At the PBEsol level, L12 Al3Ti (#221) (under biaxial strain of -0.75% in the (001) plane) shows a volume of 15.3 A^3/atom.
At the HSE06 level, HgRb2Cs2Sb2 (#166) shows an electron band mass of 0.28 m₀.
At the PBEsol level, Ge3Si (#12) (+1.5% strain applied along the [100] axis) (remark: doubtful: the gap is so narrow that the bands may be inverted) shows an electron band mass of 0.11 m₀.
According to HSE06, HgMgGe2P4 (#82) (-2.4% strain applied along the [001] axis) has an absorption edge at α = 10 μm⁻¹ of 2.673 eV, a spectral reflectance at 589 nm of 30.94 %, a n(589 nm) of 3.502, an extinction coefficient at 589 nm of 0.123, a n(193 nm) of 2.028 and an extinction coefficient at 193 nm of 2.498.
According to rev-vdW-DF2, GaSeBr7 (#7) has an electron band mass of 1.59 m₀.
According to Hartree-Fock, Ag4C4N4Te3S (Pm) (+1.5% biaxial strain in the (001) plane) has a median photon energy hν for optical transitions of 13.10 eV.
According to PBEsol, Mn2BaF6 (#162) (ferromagnetic alignment) has a highest spin moment of any atom of 4.549 μB.
According to PBEsol, Cd4Pd4La3 (#71) (remark: without LO-TO splitting) has a highest optical phonon frequency at Γ of 174 1/cm.
At the RS-DDH level, CsHI2 (#140) shows a calculated lowest direct band-gap energy E_dir of 5.981 eV.
According to r2SCAN+rVV10, WRu2Co (Pmm2) (on the lattice of NbRu2Co) has an electronic density of states near the Fermi level (within about 0.2 eV) of 0.777 states/eV per atom.
At the PBEsol level, Pd6FeMg (#123) (under biaxial strain of -2% in the (001) plane) shows a volume of 14.2 A^3/atom.
At the PET-OMat-S (machine-learned potential) level, W4Mn8TiTa3 (#221) shows a modulus of rigidity (Hill average) of 102.5 GPa, a Hill-averaged Young's modulus of 269.8 GPa, a single-crystal elastic constant C11 of 414.3 GPa, a single-crystal elastic constant C12 of 160.8 GPa, a single-crystal elastic constant C44 of 88.86 GPa and a Poisson's ratio (Voigt–Reuss–Hill average) of 0.317.
According to r²SCAN, Mg2N (#166) has an electronic density of states near the Fermi level (within about 0.2 eV) of 0.246 states/eV per atom and an average Fermi velocity of 6.221 10⁵ m/s.
At the PBEsol level, AlCu7 (P2/m) shows an electronic density of states near the Fermi level (within about 0.2 eV) of 0.287 states/eV per atom.
At the PBEsol level, Ga5FeLa (#123) (remark: not the ground state; doubtful) shows a calculated band gap of 0.00 eV.
At the PET-OMAD-S (machine-learned potential) level, Cs2Cd2AsBi (#99) shows a minimum optical phonon frequency ω_min at the Γ point (imaginary modes negative) of 40.61 1/cm.